Simulation summary

The band of the rock of CH3 bonded to N (the 2nd highest in wavenumber of 3 such; 2 modes per cell) at the reacting site after the step Si-H* + HfCp(NMe2)3 → Si-Hf(C5H5)(NMe2)2* + HNMe2 on Si(100)-(2×1), with one H on each dimer atom (1.2 nm² cell) was studied in rev-vdW-DF2 (remark: not checked against measurements; the product may have lower forms), where its IR intensity per cell from the dynamic dipole normal to the surface equals 2.7 km/mol.